Compound, Space group, Case, Method, Remark, Ballistic conductance divided by width (Gb/W) [G₀/nm], Conductance per unit cross-section in the ballistic limit [×10¹⁵ S/m²], Conductance per unit cross section relative to bulk in the ballistic limit, (σ/τ)/(σ/τ)_bulk at equal constant τ, Majority-spin fraction of the ballistic conductance [%]
Rh, Fm-3m, "free-standing 0.4 nm thick (110) film, 3 atomic layers, 300 K, current along [001]", RPBE on rescaled r2SCAN geometries, not checked against measurements; functionals differ widely on its moments, 7.29, 1.38, 0.594, 0.325, 59